Computed values

- amorphous HfO2 with 6.7 OH per nm², reaction C5H9O2* + H2O → tBuCOOH + OH* at a full inhibitor layer of pivalic acid (bound by tBuCOOH + OH* → C5H9O2* + H2O; 3.3 per nm²), 1.19 nm² cell: ωB97M-V//r2SCAN+rVV10 (remark: r2SCAN+rVV10 missed its lab check on layers' densities and losses; a higher saddle may lie on the way; includes a rearrangement of the surface; one patch of a glass that a learned potential made) activation barrier (from the adsorbed state) 1.35 eV
- bare Cu(111), (1,3-cyclohexadiene)(methylcyclopentadienyl)iridium adsorbed on a full inhibitor layer of aniline (bound by aniline → C6H6N* + ½ H2; 5.4 per nm²), 1.48 nm² cell, gas at 10 Pa: transition-state theory on optB88-vdW//r2SCAN+rVV10 (remark: not checked against measurements; with estimated vibrations) log10 of the equilibrium fractional coverage by the intact molecule, ignoring reactions (250 °C) -9.0
- clean TiN(100) surface, MoCl5 adsorbed on a full inhibitor layer of benzoic acid (bound by PhCOOH → C7H5O2* + ½ H2; 5.6 per nm²), 1.78 nm² cell: transition-state theory on rev-vdW-DF2//r2SCAN+rVV10 (remark: not checked against measurements; each molecule is taken to wait as the bound ion; the adsorbed precursor is ionized, so this holds only at about one per cell; with estimated vibrations) Arrhenius activation energy of molecular desorption (400 °C) 1.50 eV, log10 of the rate constant of molecular desorption in s⁻¹ (250 °C) 2.3, log10 of the rate constant of molecular desorption in s⁻¹ (400 °C) 5.6, log10 of the rate constant of molecular desorption in s⁻¹ (550 °C) 7.6
- clean (110) facet of W, reaction MoO2Cl2 → MoOCl2* + O* at a full inhibitor layer of aniline (bound by aniline → C6H6N* + ½ H2; 2.7 per nm²), 1.48 nm² cell, gas at 10 Pa: transition-state theory on r2SCAN+rVV10 (remark: not checked against measurements; a higher saddle may lie on the way; from a constrained structure, not a true saddle; other bonds change too; with estimated vibrations) log10 of the reverse rate constant in s⁻¹ (400 °C) 10.8, log10 of the forward rate per site in s⁻¹, ignoring the reverse reaction (400 °C) 4.2
- amorphous SiO2 with 4.1 OH per nm², carrying the product of O-H* + Mo(MeCp)(CO)2(NO) → O-Mo(CO)2(NO)* + MeCpH, H2 adsorbed, 1.45 nm² cell: optB88-vdW//r2SCAN+rVV10 (remark: not checked against measurements; one patch of a glass that a learned potential made; the slab has a lower form) molecular adsorption energy (negative if bound) -0.26 eV
- clean (0001) facet of Ru, reaction NiCp2 → C10H9Ni* + H* (by C-H scission; NiCp2 = bis(cyclopentadienyl)nickel) at a full inhibitor layer of aniline (bound by aniline → C6H6N* + ½ H2; 1.9 per nm²), 1.57 nm² cell, gas at 10 Pa: transition-state theory on rev-vdW-DF2//r2SCAN+rVV10 (remark: not checked against measurements; assumes that the H is carried off; from a constrained structure, not a true saddle; the top may be a constrained point on the way into the layer; with estimated vibrations) log10 of the net rate per site in s⁻¹, ignoring competing reactions (150 °C) 4.3, log10 of the net rate per site in s⁻¹, ignoring competing reactions (250 °C) 3.9, log10 of the net rate per site in s⁻¹, ignoring competing reactions (350 °C) 3.1